formula  symmetry  case  method  remark  result
antipolar orthorhombic Hf0.5Zr0.5O2 (space group Pbca) in which aluminum and titanium substitute for 12.5% and 6.25% of the cations, respectively, and 3.12% of the oxygen sites are left empty to compensate  -  stress-free, one quasi-random Hf13Zr13Al4Ti2O62 cell  r2SCAN  not checked against measurements; a more distorted form of the stress-free polar phase is lower  energy relative to the polar Pca21 phase 21.3 meV per formula unit
Si(111) covered with adsorbed chlorine  -  reaction GeCl2(g) + Cl* → GeCl3* (insertion in a surface bond) at a surface Si atom, 1.15 nm² cell  transition-state theory on HSE06-D3(BJ)//r2SCAN+rVV10  not checked against measurements  log10 of the rate constant of crossing the barrier in s⁻¹ (from the adsorbed state, 800 °C) 4.1; log10 of the rate constant of crossing the barrier in s⁻¹ (from the adsorbed state, 1000 °C) 5.2
amorphous gallium zinc oxide with an atomic Ga:Zn ratio of 2:1  -  H atom (neighbours Ga at 1.58 Å (which has 3 O), Zn at 1.92 Å (3 O); nearest O at 2.53 and 2.62 Å) at an O vacancy holding one H (charge 0; as H on metal; the missing O was bonded to 2 Ga and 1 Zn; nearest metals Ga at 1.9 Å, Ga at 2.0 Å, Zn at 2.1 Å, Ga at 2.6 Å and Zn at 3.1 Å)  HSE06 on r2SCAN geometries  not checked against measurements; a learned potential made the glass; this form is never the stable one in HSE06  isotropic ¹H hyperfine coupling 4.9 MHz; principal ¹H hyperfine value (smallest in size) 3.8 MHz; principal ¹H hyperfine value (middle in size) 4.0 MHz; principal ¹H hyperfine value (largest in size) 6.7 MHz
GaInO4Zn  P2/m, No. 10  Fe atom occupying a Ga lattice site, Ga and Zn ordered in rows, charge 0, spin 5/2, about Cs symmetry, nucleus: O with 1 Fe at 1.89 Å, 2 Zn at 1.97 Å and 1 Ga at 2.17 Å, 1.89 Å from the atom with the most spin  PBEsol on HSE06 geometries  -  isotropic ¹⁷O hyperfine coupling a -11.4 MHz; axial ¹⁷O hyperfine coupling b (A∥ = a + 2b) -2.32 MHz; quadrupole coupling eQVzz/h of ¹⁷O 1.60 MHz; net spin on the atom (in its Voronoi cell) 0.215 electrons
amorphous GaF3 (a-GaF3)  -  reaction Ga(acac)3* → Ga vacancy + Ga(acac)3(g) at a top Ga atom (originally bonded to 5 F), 1.39 nm² cell  RPBE//r2SCAN+rVV10  not checked against measurements; a state may be metastable; crowded by its periodic images; one site of one small amorphous model  desorption energy of the etch product -0.61 eV
reaction Rh(Me-amd)* → Rh* + Me-amd* on Si-terminated MnP-type RhSi(011) (axes b < a < c)  -  Me-amd: N,N'-dimethylacetamidinate  RPBE//rev-vdW-DF2  -  activation barrier from the adsorbed reactant 0.81 eV
solution-phase equilibrium [AsO2(HO2)(OH)]⁻ ⇄ [AsO3(HO2)]²⁻ + H⁺ (solvent: water)  -  ligand, in any protonation state: peroxide  ωB97M-V/SMD//B3LYP-D4 with 12 explicit outer waters  this method missed its lab check; the method's mean absolute error on like measurements is 1.6 log units  pKa at 25 °C 7.4; standard Gibbs energy of reaction at 25 °C 42.1 kJ/mol
parallel-plate capacitor of wurtzite-type Al0.67Sc0.33N(0001) with both Pt(111) plates grounded  -  8 cation planes thick, ordered alloy with zigzag chains of the rarer cation, fcc Pt strained to fit the film, abrupt single-domain model, with Si in place of all the outermost cations at its top interface  spin-polarized r2SCAN+rVV10 on geometries relaxed without spin  not checked against measurements; an electrode reconstructed  energy difference between the polarities (polarized up minus down) 0.57 J/m²
reaction 1/2 Co2(CO)8(g) + Si2H6(g) → CoSi2(s) + 4 CO(g) + 3 H2(g)  -  -  r2SCAN+rVV10//rev-vdW-DF2  this method missed its lab check, putting depositions too far uphill  electronic reaction energy 1.44 eV; reaction free energy with each gas at 1 bar (200 °C) -2.18 eV; reaction free energy with each gas at 1 bar (300 °C) -2.87 eV; reaction free energy with each gas at 1 bar (400 °C) -3.55 eV
LiNbO3-type LiO3Ta  -  Ga atom occupying a Ta lattice site, with the pure elements as reservoirs  rev-vdW-DF2 with HSE06 band edges  not checked against measurements  formation energy with Fermi level in mid gap 5.55 eV; most stable charge with Fermi level in mid gap -2 e
non-crystalline In–Ga–Zn oxide with [In]:[Ga]:[Zn] = 1:2:1  -  H atom (neighbours Ga at 1.59 Å (which has 3 O), In at 1.97 Å (5 O); nearest O at 2.64 and 2.69 Å) at an O vacancy holding one H (charge 0; as H on metal; the missing O was bonded to 1 In and 2 Ga; nearest metals Ga at 1.9 Å, In at 2.1 Å, Ga at 2.6 Å, Zn at 2.7 Å and In at 3.3 Å)  HSE06 on r2SCAN geometries  not checked against measurements; a learned potential made the glass; this form is never the stable one in HSE06  isotropic ¹H hyperfine coupling 7.5 MHz; principal ¹H hyperfine value (smallest in size) 4.6 MHz; principal ¹H hyperfine value (middle in size) 5.6 MHz; principal ¹H hyperfine value (largest in size) 12.2 MHz
methylated a-SiO2 slab modeling SiOCH, bearing 2.8 Si-CH3 groups and 1.4 OH groups per nm²  -  reaction O-H* + Ru(EtCp)(NC4H4) → O-Ru(EtCp)* + pyrrole (Ru(EtCp)(NC4H4) = (ethylcyclopentadienyl)(pyrrolyl)ruthenium) at a full inhibitor layer of (dimethylamino)trimethylsilane (bound by SiMe3(NMe2) + H* → SiC3H9* + C2H7N; 0.7 per nm²), 1.45 nm² cell, gas at 10 Pa  transition-state theory on rev-vdW-DF2//r2SCAN+rVV10  not checked against measurements; from a constrained structure, not a true saddle; one patch of a glass that a learned potential made; the slab may have a lower form; the true top may be higher; with estimated vibrations  Arrhenius activation energy of the reaction from the adsorbed state (250 °C) 1.11 eV; log10 of the rate constant of the reaction from the adsorbed state in s⁻¹ (250 °C) 1.2; log10 of the reverse rate constant in s⁻¹ (250 °C) 12.3; log10 of the reaction probability per collision (250 °C) -15.3
transfer of one oxygen atom from adsorbed RuO(acac) to the Ru(10-11) surface to leave adsorbed Ru(acac)  -  acac: acetylacetonate  harmonic transition-state theory on r2SCAN+rVV10//rev-vdW-DF2  the same calculation in rev-vdW-DF2 missed its lab check on barriers; close to its periodic image, so may depend on the cell's size  log10 of the backward rate constant in s⁻¹ (300 °C, per site at unit coverages) 7.7
crystalline InGaZnO4 (R3m) at a substitutional Al doping level of 3.1×10²¹/cm³ (In-site fraction 25%)  -  crystal with Ga and Zn in separate layers, periodic array of neutral dopants, at the undoped r2SCAN lattice, no spin-orbit coupling  LAK on r2SCAN geometries  not checked against measurements  band velocity relative to the undoped band's (corrected for the array's band folding, conduction band, at the level that one electron per dopant would reach) 0.96; spectral weight kept by the unfolded band (conduction band, at the level that one electron per dopant would reach) 95 %; share of the band on Al (conduction band, at the level that one electron per dopant would reach) 1.3 %; share of the band on the replaced atom before doping (conduction band, at the level that one electron per dopant would reach) 5.9 %
reaction Ru(dmbd)(CO)3* → Ru(CH3C(CH)C(CH2)CH3)(CO)3* + H* on Ru/Si-terminated CsCl-type RuSi(110)  -  dmbd: 2,3-dimethylbutadiene  RPBE//rev-vdW-DF2  the barrier may be too low, as DFT didn't follow the whole path  energy of the transition state relative to the gas-phase reactant 1.87 eV
titanium-doped HfO2 in the polar Pca2_1 phase, Ti on 6.25% of cation sites  -  stress-free, one quasi-random Hf30Ti2O64 cell  r2SCAN+rVV10  not checked against measurements  mean optical permittivity 4.87